We ran rev-vdW-DF2 on the reaction H2* → 2 H* on Si-terminated IrSi(011) (axes b < a < c) precovered with 8.9 Cl per nm² (1.57 nm² of surface per periodic cell) (remark: not checked against measurements) and found that its ΔrE for separately adsorbed species is -1.02 eV. We ran ωB97M-V/SMD//B3LYP-D4 on the second transition state in the aqueous cleavage of the Ge-Ge bond of Ge(OGeH3)(GeH3)2-GeH3 (a cluster model of germanium under its native oxide) by HF (3 further explicit waters, etchant at 1 mol/L, direct path with no adduct; at this point: H transfer) and found that its IAO atomic charge at the Ge centre is 0.95 e and its IAO charge q(Ge) of the leaving atom is -0.19 e. We ran DD-PBE0 on HSE06 geometries on Al on Hf's site next to C on O's site in HfZrO4 in Pc (polar orthorhombic phase, Hf and Zr in alternate (001) planes, charge 0, spin 1/2, on the O site with 2 Hf and 1 Zr at a mean 2.11 Å, about C1 symmetry, nucleus: Hf with 7 O at 2.09 to 2.28 Å, 3.11 Å from the atom with the most spin) (remark: the isotropic part lacks core polarization) and found that its A_iso(¹⁷⁷Hf) is 23.6 MHz and its dipolar ¹⁷⁷Hf hyperfine coupling constant T (A∥ = a_iso + 2T) is 1.17 MHz. We ran harmonic transition-state theory on RPBE//rev-vdW-DF2 on the reaction Sc(Me-amd)Cp2* → Sc(cyclo[CCHCHCHCH])(Me-amd)(Cp)* + H* on Al/Sc-terminated Al3Sc(111) precovered with 2.0 Me-amd per nm² (2.03 nm² cell, Me-amd: N,N'-dimethylacetamidinate) (remark: may be too fast, as any rise to the separated fragments isn't counted; the reactant is unbound in this method, so this means little) and found that its base-10 logarithm of the forward reaction rate constant in s⁻¹ at 200 °C is -6.4, its base-10 logarithm of the forward reaction rate constant in s⁻¹ at 300 °C is -3.2 and its base-10 logarithm of the forward reaction rate constant in s⁻¹ at 400 °C is -0.9. When interstitial O near the interface of SiO2 on Si0.75Ge0.25(001) strained to Si (1.8 Å into the Si0.75Ge0.25 from interface 1, bonded to 2 Si at charge 0, bonded to 2 Si at charge -2) is calculated with DFT-HSE06 (remark: one site in one model; its depth differs with its charge), the net spin polarization N↑ − N↓ in charge state -2 is 0.00 μ_B, the length of the shortest bond formed by the O atom, with Si, charge state -2 is 1.670 Å and the IAO atomic charge of O for the defect in charge state -2 is -0.96 e. When Be-substituted ZnO in the layered hexagonal phase, kept flat, with Be at 25% cation-site occupancy (+2% biaxial strain relative to the wurtzite phase's (0001) plane, one Zn₃₆Be₁₂O₄₈ SQS cell) is calculated with HSE06 on r2SCAN+rVV10 geometries (remark: not checked against measurements), the relative energy with respect to the wurtzite film is 186.6 meV per formula unit. When substitutional fluorine on the carbon site paired with substitutional aluminum on the silicon site in 4H-silicon carbide (4H polytype, charge +1, spin 1/2, on the hexagonal site of Si and the quasi-cubic site of C, about Cs symmetry, nucleus: Si with 4 C at 1.87 to 1.89 Å, 3.08 Å from the atom with the most spin) is calculated with PBEsol on HSE06 geometries (remark: this charge is never the stable one; the isotropic part lacks core polarization), the ²⁹Si isotropic hyperfine coupling constant is -25.7 MHz and the ²⁹Si anisotropic hyperfine parameter b (with A∥ = a + 2b) is -0.56 MHz. When the dissociation of adsorbed WOCl₄ into adsorbed WOCl₃ and Cl on I-covered, Si-terminated tetragonal WSi₂(112) (5.6 I nm⁻²) (1.24 nm² of surface per periodic cell) is calculated with harmonic transition-state theory on r2SCAN+rVV10//rev-vdW-DF2 (remark: the same calculation in rev-vdW-DF2 missed its lab check on clean surfaces' barriers; the surface itself rearranges; the layer rearranges into a higher form than its reference, and a lower one may exist; the layer has a lower arrangement that the search missed; the barrier may be too high, as the path starts above the reactants' lowest state; the saddle has no imaginary mode on a rigid slab; may include a further rebuilding of the surface; may be too fast, as any rise to the separated fragments isn't counted), the base-10 logarithm of the forward reaction rate constant in s⁻¹ at 200 °C is 4.4, the base-10 logarithm of the forward reaction rate constant in s⁻¹ at 300 °C is 5.8 and the base-10 logarithm of the forward reaction rate constant in s⁻¹ at 400 °C is 6.7.